compound, system, method, remark, log10 of the uptake rate on H-terminated Si(110) over that on SiO2 (150 °C), log10 of the uptake rate on H-terminated Si(110) over that on SiO2 (250 °C), log10 of the uptake rate on H-terminated Si(110) over that on SiO2 (350 °C)
"Si(110), with one H on each top Si atom versus amorphous SiO2 with 4.1 OH per nm²", "initial uptake of bis(cyclopentadienyl)ruthenium with no inhibitor, precursor at 10 Pa", transition-state theory on r2SCAN+rVV10 (no better than guessing on published processes), "this method missed its lab check on sticking probabilities; first steps on ideal surfaces, not a film's selectivity; one patch of a glass that a learned potential made; the slab has a lower form; this approach missed its lab check on selectivity", -8.5, -7.6, -6.9